First-principles data

We ran r²SCAN+rVV10 on TlTmTe2 (space group R-3m) and found that its bulk elastic modulus is 37 GPa. When defect stannite In₂HgTe₄ is calculated with r²SCAN+rVV10, the bulk elastic modulus is 30 GPa. In experiments on it, the bulk modulus is 29.9 GPa (defect stannite, single crystal, 77 K or room temperature, ultrasonic pulse superposition). When LiCuC₂N₂ (space group P31m) is calculated with r²SCAN, the theoretical E_gap is 3.20 eV. We ran r²SCAN on Nb₃MnO₆ (space group Immm) and found that its theoretical density is 6.05 g/cm3 and its crystal binding energy relative to isolated atoms is 6.48 eV/atom. We ran r²SCAN+rVV10 fit to orders, Monte Carlo on CdCl2-type cobaltous chloride and found that its T_N from exchange constants fitted to spin-configuration energies is 36 K. When it is measured, the Néel temperature is 25 K (hexagonal layer, weighted mean of several measurement methods). We ran r²SCAN on YCo4Cu (space group P-3m1) and found that its E_form is -0.04 eV/atom. When rosiaite-type manganese(II) antimonate is calculated with r²SCAN+rVV10, the theoretical density is 6.07 g/cm3, the energy relative to the most stable decomposition products is 45 meV atom⁻¹ and the crystal binding energy relative to isolated atoms is 4.62 eV/atom. When iron(III) oxyhydroxide (FeO(OH)) (space group Pm) is calculated with r²SCAN+U (remark: the magnetic order is undecided), the net magnetic moment μ is 0.00 Bohr magnetons per atom. We ran r²SCAN on YCa₂LiO₄ (space group Fmmm) and found that its E_form is -3.15 eV/atom. When Fe2VO4 (space group C2/m) is calculated with r²SCAN+U, the volume per atom is 10.8 Å³ per atom. We ran r²SCAN+rVV10 on NiBeO₃ (space group R3m) and found that its bulk elastic modulus is 102 GPa. When HgPb₃Br₆ (space group P2₁/m) is calculated with HSE06, the theoretical Eg^dir is 2.42 eV. We ran HSE06 on PdCsF₃ (space group R3̄m) and found that its net magnetic moment μ is 0.20 Bohr magnetons per atom. We ran r²SCAN on AlCuSi₂P₄ (space group I4̄) (no spin) and found that its volume per atom is 18.5 Å³ per atom. When sodium borofluoride (NaBF₄) (space group P2₁/m) is calculated with r²SCAN, the E_form is -3.16 eV/atom. Measurements on NaBF4 (Cmcm) find a formation enthalpy of -3.1865 eV/atom (298 K). When MgSiO2(OH)2 (space group Pm) is calculated with r²SCAN0, the net magnetic moment μ is 0.00 Bohr magnetons per atom. When MoNbLaNaO₆ (space group P2₁) is calculated with r²SCAN, the largest site-resolved magnetic moment is 1.43 μB, the magnetization is 0.00 T and the energy of the lowest non-ferromagnetic order relative to the ferromagnetic state is -80 meV per magnetic atom. We ran r²SCAN+U on Mn₂Mg₇O₉ (space group P3̄1m) and found that its largest site-resolved magnetic moment is 4.23 μB, its magnetization is 0.00 T and its energy of the lowest non-ferromagnetic order relative to the ferromagnetic state is -39 meV per magnetic atom. When PdMnAs (space group P6̄2m) is calculated with r²SCAN (remark: the magnetic order is undecided), the magnetization is 0.98 T, the Fermi-level spin polarization magnitude is 75 % and the energy of the lowest non-ferromagnetic order relative to the ferromagnetic state is 4 meV per magnetic atom. When InRuMnCr (space group F4̄3m) is calculated with r²SCAN, the shear modulus G is 61 GPa and the E-modulus is 159 GPa. When Zr₂ScAgO₆ (space group P2/m) is calculated with r²SCAN, the E_form is -3.06 eV/atom. We ran r²SCAN on Al₄NiCo₂ (space group P4/mmm) (remark: the magnetic order is undecided) and found that its net magnetic moment μ is 0.00 Bohr magnetons per atom. We ran PBE on GdLuO3 (space group R-3) and found that its theoretical density is 8.58 g/cm3, its energy relative to the most stable decomposition products is 52 meV atom⁻¹ and its crystal binding energy relative to isolated atoms is 6.89 eV/atom. We ran r²SCAN on Cu₃CsO₂ (space group C2/c) and found that its E_form is -0.79 eV/atom. We ran HSE06 on AuAgBr₄ (space group I4/mcm) and found that its theoretical E_gap is 1.38 eV. We ran r²SCAN on Ba3Mo2O5N2 (space group I4/mmm) and found that its theoretical density is 6.47 g/cm3, its energy relative to the most stable decomposition products is 56 meV atom⁻¹ and its crystal binding energy relative to isolated atoms is 5.60 eV/atom. We ran r²SCAN on Ir2Pt5B (space group P-6m2) and found that its E_form is -0.06 eV/atom. When TmNaS₂ (space group R3̄m) is calculated with HSE06 (remark: 4f levels left out), the theoretical Eg^dir is 4.19 eV. When KMnMoCl6 (space group Pmc21) is calculated with r²SCAN+U+rVV10, the theoretical E_gap is 2.10 eV. We ran r²SCAN+rVV10 on HgTl₂O₂ (space group C2/m) and found that its bulk elastic modulus is 23 GPa. We ran PBE on Ir₄B₅ (space group C2/m) and found that its net magnetic moment μ is 0.00 Bohr magnetons per atom. We ran r²SCAN+U+rVV10 on TiCsCl₄ (space group Cmcm) and found that its volume per atom is 30.8 Å³ per atom.